| Compound | Symmetry | Functional | Static dielectric constant |
|---|---|---|---|
| Ba3SrZn4O8 | Pm | DFT-PBEsol | 18.6 |